| Crystal | System | Theory | Remark | Result |
|---|---|---|---|---|
| AlH(CH3) adsorbed on Al-terminated RuAl(100) precovered with 22.3 Ru per nm² | 1.07 nm² cell | rev-vdW-DF2 | a bond is so stretched that an adsorbate may be little more than its pieces; the program warned about an electronic state; the layer is metastable | Bader net charge Q_ads 0.83 e; adsorption-induced work function change -0.45 eV; top harmonic vibrational frequency of the adsorbed species 3030 cm-1 |
| NiAs-type CuSn | - | RPBE | not checked against measurements | total Fermi surface area, summed over both spins 32.9 Å⁻²; average carrier speed at the Fermi level 11.9 ×10⁵ m/s; electronic density of states at the Fermi energy, N(E_F) 0.354 states/(eV atom) |